- mono-H-terminated Ge(100)-(2×1) (one H bonded to each dimer atom), removal of one surface atom as GeH(g), surface unit cell of 1.28 nm²: RPBE//r²SCAN+rVV10 (remark: not checked against measurements; an upper bound) removal energy of the most easily removed site found, with surface species providing any ligands 4.53 eV